Calculations on La3TaO7(100) (Cmcm) on a SrBi2Ta2O9(100) (Cmc2_1) substrate with r²SCAN+rVV10 yield a work of separation (WoS) of 1.29 J/m^2, a minimum interfacial distance of 2.04 Å and an interfacial dipole shift of -1.37 eV.

With r²SCAN+rVV10, we obtain for Bi(0001) (R-3m) on a PrB6(111) (Pm-3m) substrate a work of separation (WoS) of 0.52 J/m^2, a minimum interfacial distance of 2.64 Å and a contact potential difference Φ(Bi) − Φ(PrB6) of -0.11 eV.

Calculations on amorphous Si1O1.45N0.36 on Ge with DFT-r2SCAN (remark: a learned potential made the glass; this method failed its lab check) yield a gate insulator density ρ_ins of 2.407 g/cc and a high-frequency dielectric constant of the insulator of 2.474.

With r²SCAN+rVV10 with HSE06 band edges, we obtain for the RuGa2(111) (Fddd)/Cu2CdSiTe4(103) (I-42m) heterointerface a ΔEv (RuGa2 relative to Cu2CdSiTe4) of 0.83 eV and a ΔEc (RuGa2 relative to Cu2CdSiTe4) of 0.28 eV.

With DFT-r2SCAN, we obtain for a-La0.7Be0.3O1.35 in contact with SiGe (remark: a learned potential made the glass; this method failed its lab check) a gate insulator density ρ_ins of 5.687 g/cc and a high-frequency dielectric constant of the insulator of 3.991.

Calculations on WC(10-10) (P-6m2) on a MgCN2(01-12) (R-3m) substrate with r²SCAN+rVV10 yield a minimum interfacial distance of 1.51 Å and an interfacial dipole shift of 1.36 eV.

Calculations on monolayer PdSe2 supported on Re(0001) with r²SCAN+rVV10 (remark: the sheet didn't stay whole) yield a work per unit area to rigidly separate the interface of 4.000 J/m^2, an interlayer distance of 2.103 Å, a work function Φ of the contact of 5.038 eV and an E_vac(with sheet) − E_vac(without sheet) of 0.186 eV.

With r²SCAN with HSE06 band edges, we obtain for a MoB contact on Si(111) (remark: this method failed its lab check) an n-SBH of 0.63 eV and a p-SBH of 0.49 eV.

Calculations on I-42d ZnSnSb2(101) on I-42d CdSnAs2(101), fit 2 with r²SCAN+rVV10 with dielectric-dependent hybrid r²SCAN band edges (remark: not checked against measurements) yield a ΔEv (ZnSnSb2 relative to CdSnAs2) of 0.56 eV and a ΔEc (ZnSnSb2 relative to CdSnAs2) of 0.69 eV.

With r²SCAN+rVV10, we obtain for the CuInSe2(110) (I-42d)/BeTe(110) (F-43m) heterointerface (remark: this method missed its lab check) a ΔEc (CuInSe2 relative to BeTe) of -1.88 eV.

Calculations on monolayer SnSe supported on ZrSiTe with r²SCAN+rVV10 yield a work per unit area to rigidly separate the interface of 0.347 J/m^2, an interlayer distance of 3.364 Å, a work function Φ of the contact of 4.897 eV and an E_vac(with sheet) − E_vac(without sheet) of -0.222 eV.

With r²SCAN with HSE06 band edges, we obtain for an ErSi contact on O-terminated diamond(110) (remark: this method failed its lab check; 4f levels left out) an n-SBH of 2.68 eV and a p-SBH of 2.62 eV.

Calculations on In0.4375Al0.5625P/In0.25Al0.75As0.125P0.875 on GaAs(001) with HSE06+SOC yield a ΔEc (In0.25Al0.75As0.125P0.875 relative to In0.4375Al0.5625P) of -0.123 eV, a ΔEv (In0.4375Al0.5625P relative to In0.25Al0.75As0.125P0.875) of -0.033 eV, a calculated band gap of In0.4375Al0.5625P of 2.177 eV and a calculated band gap of In0.25Al0.75As0.125P0.875 of 2.021 eV.

With r²SCAN+rVV10, we obtain for Au(111) (Fm-3m) on a CuAlSe2(103) (I-42d) substrate a minimum interfacial distance of 2.47 Å and an interfacial dipole shift of -0.29 eV.

Calculations on P6/mmm ScB2(10-11) on Pbam Ru5Si3(010) with r²SCAN+rVV10 yield a work of separation (WoS) of 3.68 J/m^2, a minimum interfacial distance of 2.04 Å and a contact potential difference Φ(ScB2) − Φ(Ru5Si3) of -0.76 eV.

With r²SCAN+rVV10, we obtain for YAlO3(001) (Pnma) on a NiSi2(110) (Fm-3m) substrate (remark: this method missed its lab check) a bulk static dielectric constant of the film material along the film normal of 17.1 and a bulk electronic dielectric constant of the film material normal to the interface of 3.94.

Calculations on ZrS2(0001) (P-3m1) on a CuGaS2(101) (I-42d) substrate with r²SCAN+rVV10 yield a work of separation (WoS) of 0.31 J/m^2, a minimum interfacial distance of 2.26 Å and an interfacial dipole shift of 0.19 eV.

Calculations on a film of TiC(100) (Fm-3m) on Nd2O2Te(103) (I4/mmm) with r²SCAN+rVV10 with HSE06 band edges (remark: this method failed a lab check: a barrier's change between two metals on one substrate; 4f levels left out) yield an n-SBH of 1.70 eV and a p-SBH of 0.47 eV.

With r²SCAN+rVV10 with HSE06 band edges, we obtain for Ta(110)/orthorhombic perovskite-type LaScO3(100) an n-SBH of 1.46 eV.

With DFT-r2SCAN, we obtain for Si→S substitution at the CoSi2(110)/Si(110) junction interface (1.59×10¹⁴ atoms/cm²) (remark: an idealized interface; this method failed its lab check) a change in electron barrier height upon doping of -0.08 eV.

Calculations on a LaSi2 contact on GaSb(110) with DFT-r2SCAN yield an interface energy of -0.02 J/m^2.

With r²SCAN+rVV10, we obtain for Nb4N5(001) (I4/m) on a BaHI(001) (P4/nmm) substrate (remark: this method failed a lab check: work of separation) a work of separation (WoS) of 0.39 J/m^2.

With r²SCAN+rVV10, we obtain for monolayer phosphorene on Y(10-10) (remark: the sheet didn't stay whole) a work per unit area to rigidly separate the interface of 3.831 J/m^2, an interlayer distance of 1.814 Å, a work function Φ of the contact of 3.457 eV and an E_vac(with sheet) − E_vac(without sheet) of 1.272 eV.

Calculations on YSi2(10-11) (P6/mmm) on a SrTa2O6(100) (Pnma) substrate with r²SCAN+rVV10 yield a minimum interfacial distance of 2.16 Å and an interfacial dipole shift of 0.60 eV.

With r²SCAN+rVV10 with HSE06 band edges, we obtain for a film of PtGe2(010) (Pnnm) on CuBS2(110) (I-42d) (remark: this method failed a lab check: a barrier's change between two metals on one substrate) an n-SBH of 1.34 eV and a p-SBH of 1.40 eV.

Calculations on a film of Rh(111) (Fm-3m) on K2PtCl6(111) (Fm-3m) with r²SCAN+rVV10 with HSE06 band edges (remark: this method failed a lab check: a barrier's change between two metals on one substrate) yield an n-SBH of 0.34 eV and a p-SBH of 2.59 eV.

With r²SCAN+rVV10, we obtain for YPt3(100) (Pm-3m) on a MgB4(101) (Pnma) substrate a minimum interfacial distance of 2.07 Å and an interfacial dipole shift of 2.03 eV.

With r²SCAN+rVV10 with HSE06 band edges, we obtain for the HfSiO4(101) (I4_1/amd)/HfS2(0001) (P-3m1) heterointerface a ΔEv (HfSiO4 relative to HfS2) of 0.04 eV and a ΔEc (HfSiO4 relative to HfS2) of 5.48 eV.

With r²SCAN+rVV10, we obtain for WN(10-12) (P-6m2) on a Cu2CdSnS4(001) (I-42m) substrate a minimum interfacial distance of 2.40 Å and an interfacial dipole shift of -0.43 eV.

Calculations on the junction between β-Al1.25In0.25Ga0.5O3 and β-Ga1.5Al0.5O3 on a (−201) β-Ga1.5Al0.5O3 substrate with a dielectric-dependent hybrid+SOC yield a ΔEc (β-Ga1.5Al0.5O3 relative to β-Al1.25In0.25Ga0.5O3) of -0.416 eV, a calculated band gap of β-Al1.25In0.25Ga0.5O3 of 6.019 eV and a calculated band gap of β-Ga1.5Al0.5O3 of 5.554 eV.

With r²SCAN with HSE06 band edges, we obtain for a Fe contact on InAs(001) (remark: this method failed a lab check: a barrier's change between two contacts on one III–V crystal; this method failed a lab check: a barrier's change between two nitrides or other such compounds on Si or Ge) an n-SBH of -0.31 eV and a p-SBH of 0.56 eV.

With r²SCAN+rVV10, we obtain for Ag2O3(010) (Fdd2) on a NiBr2(0001) (R-3m) substrate a work of separation (WoS) of 0.16 J/m^2, a minimum interfacial distance of 2.93 Å and an interfacial dipole shift of 0.73 eV.